Simulation summary

GGA-PBE gives the PdNiSi<sub>2</sub> (100) surface (Pmn2<sub>1</sub>) (film 6.8 angstroms in thickness) a surface energy of 1.49 J/m^2.

HSEsol gives Si substituting for Sb (5-fold site) in Sb<sub>2</sub>SSeI<sub>2</sub> (Pmn2<sub>1</sub>) (on 1 of 8 sublattice sites) a theoretical E<sub>LUMO</sub> − E<sub>HOMO</sub> of 0.881 eV, a total spin moment per cell of 1 μ_B and a largest on-site spin moment of 0.227 μ_B.

GGA-PBE predicts that the Sc<sub>4</sub>O<sub>3</sub>Se<sub>2</sub>S (100) surface (C2) (film 13.2 angstroms in thickness) (remark: doubtful: the cells may differ in a second way, such as a distortion that only some of them made, so their differences needn't come from the stated change) has a theoretical lowest direct bandgap of 1.492 eV.

MACE-MPA-0 (machine-learned potential) gives Y2FeCo3B4 (C222) an average volume per atom of 12.0 Å3/atom.